Simulation summary

elementary step CHCHC(CCH)CHC* + * → CHCC(CH)CHC* + CH* on Ru(10-15) by r2SCAN+rVV10//rev-vdW-DF2 (remark: not checked against measurements) → surface reaction energy ΔE, each adsorbate in its own cell -0.12 eV
the reaction cyclo[C(CHCH)CHCHCHCHCH]* → cyclo[C(CCH)CHCHCHCHCH]* + H* on Mo(110) by optB88-vdW//rev-vdW-DF2 (remark: not checked against measurements) → surface reaction energy ΔE, each adsorbate in its own cell -0.57 eV